Calculated properties

* MgCdZn$_{2}$S$_{4}$ (I$\bar{4}$2m, #121), +1.5% [110] uniaxial strain, lateral dimensions fixed: rMS-RPBEl energy relative to the unstrained cell 1.736 meV/atom, uniaxial stress, positive in tension 1.683 GPa
* TiZr$_{3}$O$_{8}$ (I$\bar{4}$2m, #121): PET-MAD-S 1.6+D3(BJ) (machine-learned potential) volume 11.0 Å³ per atom